DFT results

At the r²SCAN+rVV10 level, SrPrCuSe3 in Pnma shows a conduction-band effective mass along b of 0.34 m₀, an effective electron mass in the a direction of 0.99 m₀ and an electron effective mass along c of 1.1 m₀.

According to HSE06, Cs2MnP2O7 in Pnma has a max. abs. magnetic moment per Mn atom (within atomic spheres) of 4.17 Bohr magnetons.